Simulation summary

According to r2SCAN+rVV10, AlHMe2 adsorbed on Ru(0001), with a quarter layer of O in hcp hollows (2×2) (adsorbed as the whole molecule, 0.99 per square nanometre) (remark: partly dissociated, with a bond stretched by over 18%; at best metastable, as a reacted form is lower in r2SCAN+rVV10) has a shortest bond from adsorbate Al to surface Ru of 2.96 Å, a shortest bond from adsorbate Al to surface O of 1.88 Å, a shortest bond from adsorbate H to surface Ru of 1.67 Å, a largest change in Al-H bond length on adsorption of 0.306 Å and a largest change in Al-C bond length on adsorption of 0.015 Å.